{"formula": "Ru(0001) with adsorbed CH3C(CH2)C(CH3)CH3", "xc": "rev-vdW-DF2", "minimum bond length from adsorbed-species carbon to surface ruthenium [Å]": 2.18, "minimum bond length from adsorbed-species hydrogen to surface ruthenium [Å]": 1.93, "longest intra-adsorbate C-C bond length [Å]": 1.52, "length of the C–H bond in the adsorbed state [Å]": 1.16}